Computed values

- ZnCoAlO4 [P4122]: r2SCAN+U G 103 GPa, elastic modulus 267 GPa
- SbAs3O6 [P21]: Boltzmann equation in r2SCAN+rVV10 (remark: relaxed again to a b axis 8% shorter than its try's) fractional contribution of intermode tunnelling to κph at T = 300 K from the phonon Boltzmann equation in r2SCAN 16.44 %, average phonon broadening relative to mode frequency at 300 K from the BTE with the r2SCAN functional 3.84 %
- (11-24) ZrBeB surface [P63/mmc]: r²SCAN work function φ 3.9 eV
- α-vanadium pentoxide, temperature: 300: Boltzmann equation in r2SCAN+rVV10 average lattice thermal conductivity at 300 K from the Boltzmann transport equation with r2SCAN 6.98 W/(m·K), vdW-corrected r2SCAN phonon thermal conductivity κph in the direction of poorest heat conduction at 300 K 3.67 W/(m·K), anisotropy factor κ_lat(max)/κ_lat(min) at T = 300 K from the BTE with the r2SCAN meta-GGA 2.99, mean fractional phonon linewidth ⟨Γ/ω⟩ at T = 300 K from vdW-corrected r²SCAN 2.4 %, fractional contribution of intermode tunnelling to κph at T = 300 K from the phonon Boltzmann equation in r2SCAN 5.60 % [lab value: thermal conductivity = 4.4 W/(m K) (298 K)]
- Ba4Ru2O9 [P63/mmc]: r²SCAN maximum magnetic moment on an individual atom 1.40 Bohr magnetons, magnetization 0.00 T, ferromagnetic stabilization energy relative to the lowest competing magnetic order -32.6 meV per magnetic atom
- (001) YCoN surface [P42/mmc]: r²SCAN work function φ 2.6 eV
- potassium hexafluoroplumbate [P-3m1]: r2SCAN0 calculated direct gap Eg^dir 7.05 eV, volumetric mass density 4.69 g cm⁻³, energy above the lowest-energy combination of other phases -9 meV/atom
- ZnAl2GeN4 [Pmn21], temperature: 300: r²SCAN lattice thermal conductivity along the c axis at 300 K (BTE, r2SCAN) 77.35 W/(m·K)